Calculated properties

Crystal, Space group, Case, Functional, Remark, Hole mass (harmonic mean over directions) [m_e]
Ba2HFI2, "P21/m, No. 11", superlattice period 2 + 2, WC, doubtful, 1.377